DFT results

We ran r2SCAN on CuTi(PO4)2(011) surface (P2_1/m, monoclinic) (half a plane of O termination above Cu, half a plane of O and P, from the bulk band edges) and found that its electron affinity (EA) is 6.85 eV.
We ran r2SCAN on BeZnSn2As4(001) surface (I-42m, tetragonal) (half a plane of BeZn termination above 2 As, from the bulk band edges) and found that its electron affinity (EA) is 4.76 eV.
We ran HSE06 on barium manganese arsenide(001) surface (I4/mmm, tetragonal) (half a plane of Ba termination above As, from the bulk band edges) (remark: The ionisation energy lies outside the usual range, so it may be wrong) and found that its electron affinity (EA) is 0.64 eV.
When C10H8Br4CdN2(010) surface (P2_1/c, monoclinic) (H termination above Br, C (out of CN), half a plane of C, H, half a plane of C, half a plane of C, H, half a plane of C, N (out of CN), H and Br, from the bulk band edges) is calculated with r2SCAN+rVV10, the electron affinity (EA) is 1.82 eV.
When SrAl2SiS6(021) surface (C2/c, monoclinic) (Al termination above AlS4, from the bulk band edges) is calculated with r2SCAN+rVV10, the electron affinity (EA) is 3.25 eV.
We ran HSE06 on chromium tetrafluoride(100) surface (C2/c, monoclinic) (F termination above F and CrF, from the bulk band edges) and found that its electron affinity (EA) is 7.62 eV.
When EuMoO4F(100) surface (P2_1/c, monoclinic) (O termination above half a plane of O, Mo, O and O, from the bulk band edges) is calculated with HSE06, the electron affinity (EA) is 6.66 eV.
We ran HSE06 on kalsilite KAlSiO4(11-20) surface (P31c, trigonal) (O termination above KAlSiO, from the bulk band edges) and found that its electron affinity (EA) is 2.54 eV.
We ran HSE06 on AgCuIn2S4(102) surface (I-4, tetragonal) (AgCuIn2S3 termination above S, from the bulk band edges) and found that its electron affinity (EA) is 4.82 eV.
When FeIn(AsO4)2(101) surface (I-4m2, tetragonal) (In termination above 2 O, from the bulk band edges) is calculated with r2SCAN+U, the electron affinity (EA) is 6.11 eV.
When LaCrS3(100) surface (Pnma, orthorhombic) (S termination above La, from the bulk band edges) is calculated with HSE06, the electron affinity (EA) is 4.65 eV.
When the (010) surface of Cs3AlTe3 (P21/c) (ending in Cs over Te, from the bulk band edges) is calculated with HSE06, the electron affinity (EA) is 1.30 eV.